Simulation summary

Calculations on BaAuC6 (space group Immm) with r²SCAN+rVV10 yield a ΔEf of -0.20 eV/atom.
With r2SCAN meta-GGA, we obtain for hexagonal HfAl2 (space group No. 194) (ISPIN = 1) a ΔEf of -0.51 eV/atom.